DFT results

1. PbAs2O6 in P-31m: GGA-PBE mean atomic volume 13.6 Å³/atom
2. CoNi2Si6 in Immm, neutral Si-on-Ni antisite, 36-atom host supercell, chemical potentials taken from the elemental phases: PET-OMat-S (machine-learned potential) energy of formation 3.39 eV
3. Sn3GeC4, sheet: GGA-PBE IP 4.64 eV
4. WMo (100) surface in Cmmm, 9.4-Å-thick slab: GGA-PBEsol DOS within ~0.2 eV of E_F 0.991 states/eV per atom
5. Ge7C in P-43m, O incorporated on the C sublattice, 1 out of 4: MACE-MPA-0 (machine-learned potential) substitution energy E_sub -3.13 eV
6. Mg3SnPb2S3Se3 in Cm: r²SCAN m_h* (harmonic average over directions) 0.313 m0
7. AgSn2 in Fm-3m, (111) surface, 15.7 Å film: GGA-PBE WF 4.11 eV
8. CrB-type SrSi in Cmcm, (001) surface, 6.1 Å film: SevenNet-l3i5 (machine-learned potential) surface energy σ 0.57 J/m²
9. AlBP2 in P-4m2: PBEsol+D3 computed energy gap 0.54 eV
10. Al2O3 (100) surface in Pbcn, 14.2-Å-thick slab: HSE computed energy gap 5.67 eV; vs experiment: bulk Al2O3 (α, R-3c): band gap = 8.8 eV (direct)
11. Ag (111) surface in Fm-3m, 7.2-Å-thick slab: AM05 (remark: doubtful: it includes the strain energy of another functional's geometry) surface energy σ 0.93 J/m²; vs experiment: Ag (Fm-3m): mean surface energy = 1.14 J/m²
12. Y4Al2SnPbSi4 in P-1: GGA-PBEsol crystal density 5.603 g/cc, average nearest-neighbor distance ⟨d_NN⟩ 2.768 Å, cell parameter a 5.473 Å, unit-cell edge length b 7.271 Å, lattice constant c 7.283 Å, mean nearest-neighbour (NN) distance of tin for a coordination number of 12 3.098 Å